crystal, symmetry, system, method, remark, result
4H-SiC, #186, "complex formed by a phosphorus atom occupying a carbon lattice site and oxygen at an interstitial site, 4H polytype, charge 0, spin 1/2, on the quasi-cubic site of C, about C1 symmetry, nucleus: C with 4 Si at 1.86 to 1.90 Å, 5.4 Å from the atom with the most spin", HSE06, this charge is never the stable one; probably depends on the cell's size; sensitive to the k-mesh, ∫(ρ↑ − ρ↓) dV over the atom's Voronoi cell 0.013 electrons; spin-up minus spin-down s occupation in the atom's PAW sphere 0.005 electrons; PAW-sphere p spin population of the atom 0.004 electrons
m-HfO₂, -, "complex formed by a fluorine atom occupying an oxygen lattice site and a silicon atom occupying a hafnium lattice site, charge 0, spin 1/2, on the O site with 3 Hf at a mean 2.08 Å, about C1 symmetry, nucleus: O with 3 Hf at 2.09 to 2.16 Å, 2.49 Å from the atom with the most spin", r²SCAN on HSE06 geometries, -, ∫(ρ↑ − ρ↓) dV over the atom's Voronoi cell 0.042 electrons
diamond cubic Si, Fd-3m, "C on Si's site next to Te on Si's site, charge +1, spin 1/2, about C3v symmetry, nucleus: Si with 4 Si at 2.35 to 2.36 Å, 5.51 Å from the atom with the most spin, mean of 3 alike", HSE06, sensitive to the k-mesh, ∫(ρ↑ − ρ↓) dV over the atom's Voronoi cell 0.013 electrons; spin-up minus spin-down s occupation in the atom's PAW sphere 0.001 electrons; PAW-sphere p spin population of the atom 0.005 electrons